Calculated properties

Formula, Space group, Functional, Result
Sr4SbPO, I4mm, r²SCAN+rVV10, Sb 5s orbital occupancy per atom 1.8; barycentre of the filled part of the Sb 5s band referenced to the valence band edge E_v -7.92 eV; Sb 5p orbital occupancy per atom 5.0; barycentre of the filled part of the Sb 5p band referenced to the valence band edge E_v -1.04 eV; P 3p orbital occupancy per atom 4.9; barycentre of the filled part of the P 3p band referenced to the valence band edge E_v -0.99 eV
Ce2AmO6, P-3m1, DFT (r2SCAN), Ce 5d orbital occupancy per atom 1.3; DOS-weighted average of E − E_F over occupied Ce 5d states -3.81 eV; Ce 4f orbital occupancy per atom 0.9; DOS-weighted average of E − E_F over occupied Ce 4f states -2.26 eV; Am 6d orbital occupancy per atom 1.2; DOS-weighted average of E − E_F over occupied Am 6d states -3.98 eV
Y5Se, Cm, DFT (r2SCAN), Y 4d orbital occupancy per atom 2.0; DOS-weighted average of E − E_F over occupied Y 4d states -1.12 eV; Se 4p orbital occupancy per atom 4.6; DOS-weighted average of E − E_F over occupied Se 4p states -4.75 eV
antiperovskite Cr3AsN, -, DFT (r2SCAN), Cr 3d orbital occupancy per atom 4.9; DOS-weighted average of E − E_F over occupied Cr 3d states -2.19 eV; As 4s orbital occupancy per atom 1.5; DOS-weighted average of E − E_F over occupied As 4s states -12.33 eV; As 4p orbital occupancy per atom 3.7; DOS-weighted average of E − E_F over occupied As 4p states -4.54 eV
Ta5Ga2Ge, I4/mcm, DFT (r2SCAN), Ge 4s orbital occupancy per atom 1.3; DOS-weighted average of E − E_F over occupied Ge 4s states -9.64 eV; Ge 4p orbital occupancy per atom 3.0; DOS-weighted average of E − E_F over occupied Ge 4p states -3.70 eV
Y2Pd2In, C2/c, DFT (r2SCAN), In 5p orbital occupancy per atom 2.5; DOS-weighted average of E − E_F over occupied In 5p states -2.32 eV
K2CuMgCl5, Cmc2_1, r²SCAN+rVV10, K 3p orbital occupancy per atom 6.0; barycentre of the filled part of the K 3p band referenced to the valence band edge E_v -13.78 eV; Cu 3d orbital occupancy per atom 9.8; barycentre of the filled part of the Cu 3d band referenced to the valence band edge E_v -0.87 eV; Cl 3p orbital occupancy per atom 5.7; barycentre of the filled part of the Cl 3p band referenced to the valence band edge E_v -4.18 eV
NiInGe, F-43m, DFT (r2SCAN), Ge 4s orbital occupancy per atom 1.4; DOS-weighted average of E − E_F over occupied Ge 4s states -8.53 eV; Ge 4p orbital occupancy per atom 2.8; DOS-weighted average of E − E_F over occupied Ge 4p states -3.53 eV
layered perovskite Rb2NiF4, -, r²SCAN+U, Rb 4p orbital occupancy per atom 6.0; barycentre of the filled part of the Rb 4p band referenced to the valence band edge E_v -7.94 eV; Ni 3d orbital occupancy per atom 8.2; barycentre of the filled part of the Ni 3d band referenced to the valence band edge E_v -1.47 eV; F 2p orbital occupancy per atom 5.8; barycentre of the filled part of the F 2p band referenced to the valence band edge E_v -2.09 eV
Sc3Fe2Ga6, Pnma, DFT (r2SCAN), Sc 3d orbital occupancy per atom 1.9; DOS-weighted average of E − E_F over occupied Sc 3d states -1.88 eV; Fe 3d orbital occupancy per atom 6.8; DOS-weighted average of E − E_F over occupied Fe 3d states -2.46 eV; Ga 4s orbital occupancy per atom 1.1; DOS-weighted average of E − E_F over occupied Ga 4s states -6.92 eV
C14H12F3NO4, P-1, r²SCAN+rVV10, C 2p orbital occupancy per atom 2.6; barycentre of the filled part of the C 2p band referenced to the valence band edge E_v -5.55 eV; H 1s orbital occupancy per atom 0.7; barycentre of the filled part of the H 1s band referenced to the valence band edge E_v -5.56 eV; O 2p orbital occupancy per atom 4.3; barycentre of the filled part of the O 2p band referenced to the valence band edge E_v -4.90 eV
MnNi9Ga2, P4/mmm, DFT (r2SCAN), Mn 3d orbital occupancy per atom 5.7; DOS-weighted average of E − E_F over occupied Mn 3d states -2.59 eV; Ni 3d orbital occupancy per atom 8.8; DOS-weighted average of E − E_F over occupied Ni 3d states -2.04 eV; Ga 4s orbital occupancy per atom 1.3; DOS-weighted average of E − E_F over occupied Ga 4s states -7.50 eV
La3Ir2Ga4, C2/m, DFT (r2SCAN), Ga 4s orbital occupancy per atom 1.2; DOS-weighted average of E − E_F over occupied Ga 4s states -6.54 eV; Ga 4p orbital occupancy per atom 2.1; DOS-weighted average of E − E_F over occupied Ga 4p states -2.47 eV
Sr3ZnPdO6, R-3c, DFT (r2SCAN), Zn 3d orbital occupancy per atom 10; barycentre of the filled part of the Zn 3d band referenced to the valence band edge E_v -4.85 eV; Pd 4d orbital occupancy per atom 7.9; barycentre of the filled part of the Pd 4d band referenced to the valence band edge E_v -3.74 eV; O 2p orbital occupancy per atom 5.2; barycentre of the filled part of the O 2p band referenced to the valence band edge E_v -2.11 eV
C6H12Cl2MnN4O2, P2_1/c, r²SCAN+rVV10, N 2p orbital occupancy per atom 3.6; barycentre of the filled part of the N 2p band referenced to the valence band edge E_v -6.47 eV; H 1s orbital occupancy per atom 0.5; barycentre of the filled part of the H 1s band referenced to the valence band edge E_v -8.35 eV; Cl 3p orbital occupancy per atom 5.7; barycentre of the filled part of the Cl 3p band referenced to the valence band edge E_v -3.17 eV
NiRhPtGe, Fmmm, DFT (r2SCAN), Ge 4s orbital occupancy per atom 1.4; DOS-weighted average of E − E_F over occupied Ge 4s states -9.61 eV; Ge 4p orbital occupancy per atom 2.7; DOS-weighted average of E − E_F over occupied Ge 4p states -5.02 eV